Computed values

* m-lanthanum niobate, Pb incorporated on the Nb sublattice (PbNb), 1 out of 4: PBEsol lattice constant a 7.421 Å, lattice constant b 11.48 Å, lattice constant c 5.273 Å, mean distance from the doped site to its 4 nearest neighbours 2.087 Å, change in volume per atom 0.960 %
* PtSSe (C2/m), Bi substituting for Se (site 1 of 2), 1 in 8: r²SCAN+D3(BJ) lattice constant a 21.24 Å, lattice constant b 3.671 Å, lattice constant c 6.356 Å, mean distance from the doped site to its 3 nearest neighbours 2.721 Å, change in volume per atom -1.121 %